formula & case & method & remark & result \\
\hline
uncovered (111) face of nickel & C atom (in C2H5; bonded to 2 H and C, and to 3 Ni of the surface) of the adsorbed product of the step ZnEt2 → ZnEt* + Et*, adsorbate coverage of 1.20 per nm² & r2SCAN+rVV10 & the product may have lower forms & length of the C–H bond 1.13 angstrom; C-C bond distance 1.54 angstrom; shortest C–Ni bond length to the surface 2.06 angstrom; d$_{max}$(C–Ni) to the surface 2.17 angstrom; z − z(top heavy atom of the adsorbate-free surface) 1.6 angstrom \\
(100)-oriented Si$_{0.5}$Ge$_{0.5}$ with a bare surface (tilted dimers, p(2×2) superstructure) & C atom (bonded to H and 2 C, and to Si of the surface) of intact adsorbed RuCp2, adsorbate coverage of 0.82 per nm² & r2SCAN+rVV10 & one random arrangement of the alloy; partly dissociated, with a bond stretched by over 18% & length of the C–H bond 1.10 angstrom; shortest C–C bond length 1.52 angstrom; longest C–C bond length 1.58 angstrom; C(adsorbate)-Si(surface) bond distance 1.95 angstrom; z − z(top heavy atom of the adsorbate-free surface) 1.2 angstrom \\
hydroxylated monoclinic HfO$_{2}$ (001) facet with 7.6 μ-OH groups per nm² & C atom (bonded to 3 H and C; one of 2 alike) of intact adsorbed iPrOH, adsorbate coverage of 0.95 per nm² & r2SCAN+rVV10 & - & length of the C–H bond 1.09 angstrom; C-C bond distance 1.51 angstrom; z − z(top heavy atom of the adsorbate-free surface) 3.0 angstrom \\
hydroxylated monoclinic ZrO$_{2}$ ($\bar{1}$11) facet with 4.5 μ-OH groups per nm² & C atom (bonded to 3 H and C) of intact adsorbed BuPO3H2, adsorbate coverage of 0.75 per nm² & r2SCAN+rVV10 & at best metastable, as a reacted form is lower & length of the C–H bond 1.09 angstrom; C-C bond distance 1.52 angstrom; z − z(top heavy atom of the adsorbate-free surface) 5.8 angstrom \\
TiO$_{2}$(001) (anatase, hydroxylated, terminal OH at 4.7 nm⁻²) & C atom (in C7H11NTi; bonded to H, 2 C and Ti; one of 5 alike) of the adsorbed product of the step O-H* + O-Ti(C5H5)(NMe2)2* → (O)2Ti(C5H5)(NMe2)* + HNMe2 (earlier: TiCp(NMe2)3 binds at O-H and loses NMe2 as HNMe2), adsorbate coverage of 0.78 per nm² & r2SCAN+rVV10 & the real surface's full reconstruction is left out; the product may have lower forms & length of the C–H bond 1.08 angstrom; shortest C–C bond length 1.41 angstrom; longest C–C bond length 1.42 angstrom; length of the C–Ti bond 2.37 angstrom; z − z(top heavy atom of the adsorbate-free surface) 2.9 angstrom \\
bare Pd(111) & C atom (bonded to H, 2 C and Hf; one of 5 alike) of intact adsorbed HfCp(NMe2)3, coverage 0.95 per nm² & r2SCAN+rVV10 & - & length of the C–H bond 1.08 angstrom; shortest C–C bond length 1.41 angstrom; longest C–C bond length 1.42 angstrom; length of the C–Hf bond 2.58 angstrom; z − z(top heavy atom of the adsorbate-free surface) 5.1 angstrom \\
hydroxylated wurtzite ZnO(0001) (5.6 bridging OH/nm²) & C atom (bonded to 2 H, C and Zn, and to Zn of the surface) of intact adsorbed ZnEt2, adsorbate coverage of 0.92 per nm² & r2SCAN+rVV10 & the slab has an unscreened polarization field; at best metastable, as a reacted form is lower; a bond of the surface opens & length of the C–H bond 1.10 angstrom; C-C bond distance 1.53 angstrom; length of the C–Zn bond 2.09 angstrom; C(adsorbate)-Zn(surface) bond distance 2.25 angstrom; z − z(top heavy atom of the adsorbate-free surface) 1.0 angstrom \\
clean (010)-oriented NiSi surface (Pnma convention, b shorter than a and c) & C atom (bonded to 2 H, N and C; C-N 1.49 Å, C-C 1.52 Å; one of 2 alike) of intact adsorbed SiH2(NEt2)2, adsorbate coverage of 0.44 per nm² & r2SCAN+rVV10 & the thin slab distorts; the surface is metastable, as it has a lower form & length of the C–H bond 1.09 angstrom; z − z(top heavy atom of the adsorbate-free surface) 2.5 angstrom \\
a-SiO$_{2}$ (4.1 OH/nm²) & C atom (bonded to H, O and 2 C; one of 4 alike) of intact adsorbed Hf(OiPr)4, adsorbate coverage of 0.34 per nm² & r2SCAN+rVV10 & one small patch, and a learned potential made the glass; the surface is metastable, as it has a lower form; at best metastable, as a reacted form is lower & length of the C–H bond 1.10 angstrom; length of the C–O bond 1.42 angstrom; C-C bond distance 1.52 angstrom; z − z(top heavy atom of the adsorbate-free surface) 2.5 angstrom \\
a-InGaZnO$_{4}$ (6.9 OH/nm²) & C atom (in a molecule with no bond to the surface; bonded to H, 2 C and Co; one of 5 alike) of intact adsorbed CoCp(CO)2, adsorbate coverage of 0.86 per nm² & r2SCAN+rVV10 & one small patch, and a learned potential made the glass; the surface is metastable, as it has a lower form & length of the C–H bond 1.08 angstrom; C-C bond distance 1.42 angstrom; length of the C–Co bond 2.09 angstrom; z − z(top heavy atom of the adsorbate-free surface) 3.5 angstrom \\
chlorinated α-Al$_{2}$O$_{3}$(0001) surface with 5.1 nm⁻² terminal Cl and 5.1 nm⁻² bridging OH & C atom (in C2H5Zn; bonded to 3 H and C) of the adsorbed product of the step O-H* + ZnEt2 → O-ZnEt* + C2H6, adsorbate coverage of 0.73 per nm² & r2SCAN+rVV10 & the product may have lower forms & length of the C–H bond 1.09 angstrom; C-C bond distance 1.52 angstrom; z − z(top heavy atom of the adsorbate-free surface) 1.5 angstrom \\
hydroxylated rutile SnO2(110), with 4.7 terminal OH and 4.7 bridging OH per nm² & C atom (in C2H5O; bonded to 2 H, O and C) of the adsorbed product of the step OH* + EtOH → OEt* + H2O, coverage 0.78 per nm² & r2SCAN+rVV10 & the product may have lower forms & length of the C–H bond 1.09 angstrom; length of the C–O bond 1.44 angstrom; C-C bond distance 1.51 angstrom; z − z(top heavy atom of the adsorbate-free surface) 1.1 angstrom \\
pristine TiN(100) & C atom (bonded to H and 2 C; one of 3 alike) of intact adsorbed MgCp2, adsorbate coverage of 0.86 per nm² & r2SCAN+rVV10 & partly dissociated, with a bond stretched by over 18% & length of the C–H bond 1.08 angstrom; shortest C–C bond length 1.40 angstrom; longest C–C bond length 1.42 angstrom; z − z(top heavy atom of the adsorbate-free surface) 2.7 angstrom \\
uncovered (111) face of iridium & C atom (in C4H10AlO; bonded to 3 H and Al) of the adsorbed product of the step AlMe2(OiPr) → AlMe(OiPr)* + Me*, adsorbate coverage of 0.98 per nm² & r2SCAN+rVV10 & the product may have lower forms & length of the C–H bond 1.09 angstrom; length of the C–Al bond 1.95 angstrom; z − z(top heavy atom of the adsorbate-free surface) 3.8 angstrom \\
clean β-Si$_{3}$N$_{4}$(0001) surface & C atom (bonded to 3 H and C; one of 4 alike) of intact adsorbed Zr(NEtMe)4, adsorbate coverage of 0.67 per nm² & r2SCAN+rVV10 & the surface is metastable, as it has a lower form; partly dissociated, with a bond stretched by over 18% & length of the C–H bond 1.09 angstrom; C-C bond distance 1.52 angstrom; z − z(top heavy atom of the adsorbate-free surface) 2.7 angstrom \\